Computed values

Calculations on In2Ga6Te3Se5 (#156) (+1.2% shear strain between [1-100] and [0001]) with r2SCAN+D3(BJ) yield an E_strain of 0.115 meV per atom and a shear stress component of 0.104 GPa.
With PET-MAD-S 1.6 (machine-learned potential), we obtain for Hf3ZrN2 (Amm2) (-2.4% uniaxial strain along [001]) an E_strain of 8.697 meV per atom and a uniaxial tensile stress (negative in compression) of -7.834 GPa.
With PET-OMat-S (machine-learned potential), we obtain for wurtzite cadmium(II) selenide (#186) (+2.25% shear strain between [11-20] and [1-100]) an E_strain of 0.702 meV per atom and a shear stress component of 0.336 GPa.
Calculations on hcp rhenium (#194) (-0.8% uniaxial strain along [1-100]) with EAM (force field) yield an E_strain of 1.292 meV per atom and a uniaxial tensile stress (negative in compression) of -3.497 GPa.